Simulation summary

Compound	Space group	Case	Theory	Remark	Result
bare W(110)	-	trichloro(cyclopentadienyl)hafnium adsorbed on a full inhibitor layer of bis(dimethylamino)dimethylsilane (bound by SiMe2(NMe2)2 → SiC4H12N* + C2H6N*; 1.3 per nm²), 1.48 nm² cell	r2SCAN+rVV10	not checked against measurements	molecular adsorption energy (negative if bound) -0.57 eV
methylated amorphous SiO2 with 2.8 Si-CH3/nm² and 1.4 OH/nm² (model of SiOCH)	-	inhibitor layer of (diethylamino)trimethylsilane (bound by SiMe3(NEt2) + H* → SiC3H9* + C4H11N), 1.45 nm² supercell	r2SCAN+rVV10	this method missed its lab check on layers' densities and losses; another form might fill its gaps; one patch of a glass that a learned potential made; the slab may have a lower form	θ_sat, until sites run out or further molecules gain over 0.5 eV less than the first 0.7 molecules per nm²
dissociation of ZnF2⁻ into ZnF⁻ and F in the gas phase	-	-	ωB97M-V//ωB97X-D3(BJ)	not checked against measurements	E_diss at 0 K 4.05 eV
3C-SiC	F-43m	Mo on Si's site, in its lowest form at each charge	HSE06	not checked against measurements	formation energy relative to the unstrained crystal at -1.5% hydrostatic volume strain, defect charge 0 165 meV; formation energy relative to the unstrained crystal at +1.5% hydrostatic volume strain, defect charge 0 -159 meV; strain-induced change in formation energy of the defect in charge state 0, most favourable orientation, (001) biaxial strain of -2% 275 meV; strain-induced change in formation energy of the defect in charge state 0, most favourable orientation, (001) biaxial strain of +2% -294 meV; E_form(ε = -1%) − E_form(ε = 0), uniaxial σ ∥ [110], q = 0, lowest-energy orientation 73 meV; E_form(ε = +1%) − E_form(ε = 0), uniaxial σ ∥ [110], q = 0, lowest-energy orientation -78 meV
amorphous gallium zinc oxide with an atomic Ga:Zn ratio of 5:1	-	Ga atom (with a share of the trapped electrons; neighbours O at 1.88, 1.90 and 1.91 Å; nearest metal Ga at 2.44 Å; 1.65 Å from the defect) at an O vacancy (charge 0; the missing O was bonded to 3 Ga; nearest metals Ga at 1.5 Å, Ga at 1.6 Å, Ga at 2.2 Å, Ga at 3.4 Å and Ga at 3.7 Å)	r2SCAN	not checked against measurements; a learned potential made the glass; with the core hole its sign may differ	Ga 1s XPS binding energy shift (initial-state approximation) referenced to the mean of all Ga sites in the defect-free film 0.07 eV; Ga 1s binding energy shift in the initial-state approximation, relative to the same atom without the defect 0.08 eV
RhAl	Pm-3m	freestanding nanowire (growth direction [111], diameter 0.81 nm), modeled as a periodic Al10Rh10 cell of 20 atoms	r2SCAN	this method missed its lab check on elements' work functions	work function Φ 4.46 eV
β-Si3N4(0001) terminated with 6.0 NH2 and 6.0 NH groups per nm²	-	reaction N-H* + Hf(NEt2)4 → N-Hf(NEt2)3* + HNEt2 (first ligand exchange), 1.50 nm² surface cell	r2SCAN+rVV10	this method missed its lab check on barriers	transition-state energy relative to the adsorbed state 1.17 eV; apparent activation energy (TS relative to the separated reactants) 0.18 eV; reverse barrier from the adsorbed products 0.20 eV
polycrystalline RuAl (CsCl prototype) BEOL interconnect line with a 2 nm non-conducting liner	-	trench AR 2, 295 K, non-specular walls, grains one line-width long	r2SCAN + a Boltzmann-Landauer line model	not checked against measurements; some of the line model's inputs missed their lab checks; the grain boundaries' resistance may not be converged; a grain boundary is taken without spin, though a magnetic state lies lower; another form of a grain boundary would change it	line resistance (10 nm trench width) 3500 Ω/μm; line resistance (15 nm trench width) 770 Ω/μm; line resistance (20 nm trench width) 302 Ω/μm; line resistance (50 nm trench width) 23.8 Ω/μm
La–Ge co-doped polar o-phase HfO2 (Pca2_1) with La on 12.5% and Ge on 6.25% of cation sites, compensated by vacancies on 3.12% of O sites	-	fully relaxed Hf26La4Ge2O62 supercell, one special quasi-random structure	r2SCAN+rVV10	the polar phase is strongly distorted	effective coordination number of O 2.9; average length of bonds to O 2.098 Å
low-density amorphous InGaZnO4 (5.24 g/cm³)	-	O atom (bonded to 1 In and 3 Zn; 2.69 Å from the defect) at an O vacancy (charge +2; the missing O was bonded to 1 Ga and 2 Zn; nearest metals Zn at 2.1 Å, Zn at 3.1 Å, Zn at 3.3 Å, Zn at 3.4 Å and In at 3.4 Å)	LAK on r2SCAN geometries	such values missed their lab check; a learned potential made the glass; includes a lasting rearrangement of the glass	¹⁷O NMR quadrupolar coupling parameter C_Q 3.36 MHz
gaseous SiH3(NEtMe)	-	name: (ethylmethylamino)silane	binary-encounter-Bethe (BEB) theory on Hartree-Fock orbitals with an ωB97M-V threshold	not checked against measurements	σ_ion (total, electron impact, 10 eV) 0.275 Å²; σ_ion (total, electron impact, 12 eV) 0.615 Å²; σ_ion (total, electron impact, 15 eV) 1.76 Å²; σ_ion (total, electron impact, 20 eV) 4.92 Å²; σ_ion (total, electron impact, 30 eV) 9.75 Å²; σ_ion (total, electron impact, 50 eV) 13.7 Å²
wurtzite Al0.67Sc0.33N(0001) capacitor with short-circuited V(001) electrodes	-	8 cation planes thick, ordered alloy with zigzag chains of the rarer cation, bcc V strained to fit the film, single domain	RPBE on r2SCAN+rVV10 geometries	the same calculation in r2SCAN+rVV10 missed its lab check; the electrode is strained by up to 5.4%; an interface reacted; a band edge is near the Fermi level in r2SCAN+rVV10, so carriers may spill into the film; includes any change in the interface's bonding	n-type SBH difference between polarization states (away from minus toward the electrode) 0.76 eV
a shorted capacitor of tetragonal (P4mm) KNbO3 (001) between Rh(001) electrodes	-	17 cation planes thick, ending in KO, fcc Rh strained to fit the film, abrupt single-domain model, at the interface that the polarization points away from	r2SCAN+rVV10	not checked against measurements	interface distance d from the film's terminal cations to the electrode's first atomic layer 2.52 Å; corrugation of the electrode plane nearest the film 0.31 Å; areal charge density σ of the nearer electrode half from Bader analysis 1.63 e/nm²; average net Bader charge of the outermost O in the film -1.08 e; height of the film's outermost O atom relative to its last cation plane 0.40 Å
rock-salt TaC	-	H_i migration, path: the lowest for long-range travel	PBEsol	not checked against measurements	lowest principal component of the activation elastic dipole tensor, transition state minus the orientation average of the ground state (positive if the crystal expands) -2.1 eV; intermediate principal value of the saddle-point elastic dipole tensor relative to the orientation-averaged ground state (positive = expansive) -1.2 eV; maximum eigenvalue of the elastic dipole difference P_saddle − ⟨Pgs⟩, with ⟨ ⟩ the average over orientations (positive = expansive) -1.2 eV
pristine AlN(10-10) after adsorption of 4.3 HCl/nm²	-	0.93 nm² surface cell	r2SCAN+rVV10	from a provisional projection	bond-averaged H-N ICOHP for added H atoms with N coordination number 1 -8.53 eV; ⟨ICOBI⟩(H–N), added H, CN_N = 1 0.82
V_O with 2 added H near the a-Al2O3/a-InGaZnO4 interface	-	1.5 Å into the a-InGaZnO4 from interface 1	r2SCAN	one site in one model; a nearby site is lower; a lower state of another sort isn't counted; a lower structure may be missing; the passivant doesn't stay bonded at the defect; includes a wider rearrangement of the stack; not checked against measurements	passivation energy gain relative to 2 free H atoms (positive = bound), for the Fermi level at EV in a-InGaZnO4 8.93 eV; energy released on binding 2 free H atoms, for EF at mid-gap of amorphous InGaZnO4 7.42 eV; binding energy of 2 H relative to free atoms (positive = bound), with the Fermi level at the conduction band minimum of amorphous InGaZnO4 5.91 eV